DFT results

hybrid DFT (HSE06) predicts that BaC2O6Rb2 (#166) has a computed band gap of 5.43 eV.
r2SCAN+U predicts that Ca3WO6 (R-3) has a crystal density of 4.79 g/cm³ and an E_hull (compound itself excluded from the hull) of -58 meV/atom.
DFT (r2SCAN) gives AlCu2Se3 (#9) (remark: without scattering by electrons; metallic, and in good metals electrons carry most of the heat; the lattice part leaves out scattering by electrons, so may be too high) a r2SCAN phonon thermal conductivity in the a direction at 300 K from Boltzmann transport theory of 8.14 W m⁻¹ K⁻¹, a κ_lat,b (300 K, BTE, r2SCAN) of 7.66 W m⁻¹ K⁻¹, a c-axis phonon thermal conductivity κph at T = 300 K (Boltzmann transport equation, r²SCAN meta-GGA) of 8.63 W m⁻¹ K⁻¹, a directionally averaged lattice thermal conductivity κl at 300 K for a monoisotopic composition (Peierls–Boltzmann equation, r2SCAN) of 8.16 W m⁻¹ K⁻¹ and a largest principal value of the r2SCAN BTE lattice thermal conductivity tensor at 300 K of 8.69 W m⁻¹ K⁻¹.
r2SCAN+rVV10 predicts that Pd3Te4 (#12) has a crystal density of 8.47 g/cm³, an E_hull (compound itself excluded from the hull) of 12 meV/atom, a cohesive energy of 3.69 eV atom⁻¹ and a Fermi-level density of states of 0.43 per eV per atom.
r2SCANh gives La6O12W (#148) an ε(0) of 25.8.
derived from AMSET without the carriers' screening of phonons (r2SCAN's bands fitted to HSE06's, with spin-orbit coupling), and from the phonons' Boltzmann equation (r2SCAN) predicts that Ag2MgSiTe4 (#121) has a figure of merit zT at 900 K and optimal hole doping, with κl scaled from its 300 K value of 1.754.
DFT (r2SCAN) predicts that hexagonal Al4C4Si has a largest principal value of the r2SCAN BTE lattice thermal conductivity tensor at 300 K of 32.30 W m⁻¹ K⁻¹.
r2SCAN+rVV10 predicts that ScTe4Zr2 (#12) has an elastic shear modulus of 35 GPa and a modulus of elasticity of 89 GPa.